Computed values

## Ca2 Lu1 O6 Ta1 [P4/mmm, #123]
GGA-PBE results
remark: doubtful
ρ: 6.403 g/cm^3
⟨dNN⟩: 2.144 angstrom
a: 4.098 angstrom
unit-cell edge length c: 8.217 angstrom
mean distance between the lutetium site and the 6 closest atoms: 2.089 angstrom

## Sc5AlN6 [C2/m]
GGA-PBEsol results
ρ: 4.340 g/cm^3
⟨dNN⟩: 2.181 angstrom
a: 16.16 angstrom
b lattice parameter: 3.116 angstrom
unit-cell edge length c: 5.407 angstrom
β (conventional cell): 109.2 °

## C2 Si1 Ta1 [P63mc, #186], P3m1-type order, 50% pairs of dissimilar atoms
GGA-PBEsol results
ρ: 7.946 g/cm^3
⟨dNN⟩: 1.956 angstrom

## A15 V3Ga [Pm-3n], -1% biaxial strain in the (001) plane
GGA-PBE results
ρ: 6.790 g/cm^3
⟨dNN⟩: 2.430 angstrom
minimum distance from Ga to its nearest neighbors: 2.661 angstrom
maximum first-shell bond length around gallium: 2.686 angstrom
out-of-plane strain normal to (001): 1.264 %
lab value: unstrained V3Ga (Pm-3n): density = 6.64 g/cm³ (x-ray lattice parameters)